SrPdO3 [Cmcm] by HSE06 hybrid DFT → computed smallest direct gap 2.11 eV, bandgap calculated with spin–orbit coupling (SOC) 2.12 eV
AlPS<sub>4</sub> [I222, #23] by r2SCAN+rVV10 → pressure coefficient of the band gap dE_g/dP -213 meV/GPa, computed band gap volume deformation potential 2.54 eV, computed direct-gap volume deformation potential a<sub>V</sub> 0.75 eV, incompressibility K 11.9 GPa
Ga<sub>2</sub>ZnY<sub>2</sub> [P4/mbm, #127] by r2SCAN meta-GGA → Y 4d projected DOS at the Fermi level (states/eV per Y atom) 0.60, Zn 3d projected DOS at the Fermi level (states/eV per Zn atom) 0.014, Ga 4s projected DOS at the Fermi level (states/eV per Ga atom) 0.027, Ga 4p projected DOS at the Fermi level (states/eV per Ga atom) 0.33
In<sub>8</sub>Au<sub>2</sub>Rh<sub>3</sub> [Cmmm, #65] by r2SCAN meta-GGA → In 5p electron count per atom (filled states) 2.0, indium 5p band centre (filled states only, Fermi level at zero) -3.62 eV
NaAuNpTe3 [Cmcm] by r2SCAN+rVV10 → Au–Te nearest-neighbor distance 2.73 Å, Np–Te nearest-neighbor distance 3.07 Å, Na–Te nearest-neighbor distance 3.29 Å
CuFeV4O12 [C2] by r2SCAN+U → m<sub>e</sub>* 8.00 m₀
MgPtZn2 [Pnma] by r2SCAN meta-GGA → Fermi-level density of states 0.35 per eV per atom
Zn<sub>4</sub>Cu<sub>2</sub>La [I4/mmm, #139] by r2SCAN meta-GGA → La 5d projected DOS at the Fermi level (states/eV per La atom) 0.64, La 4f projected DOS at the Fermi level (states/eV per La atom) 0.11, Cu 3d projected DOS at the Fermi level (states/eV per Cu atom) 0.085, Zn 3d projected DOS at the Fermi level (states/eV per Zn atom) 0.007